First-principles data

compound	space group	method	result
Co₃Ge₇	Im-3m	r2SCAN	interband ε2 (0.5 eV) 30; interband ε2 (0.75 eV) 30; interband ε2 (1 eV) 51; interband ε2 (1.25 eV) 34; interband ε2 (1.5 eV) 26; interband ε2 (2 eV) 32
Rb₂H(BH₄)	Imm2	r2SCAN	formation energy -0.36 eV per atom
CaNiSi₂	P6₃/mmc	r2SCAN	absorption of a small sphere in water (400 to 700 nm) 17 μm²/μm³; absorption of a small sphere in water (700 to 1350 nm) 12 μm²/μm³
Sc₄CNS₂	P2/m	r2SCAN	elastic constant (C44) 109 GPa; elastic constant (C55) 108 GPa; elastic constant (C66) 99.6 GPa; elastic constant (C15) -10.9 GPa; elastic constant (C25) 10.4 GPa; elastic constant (C35) 0.4 GPa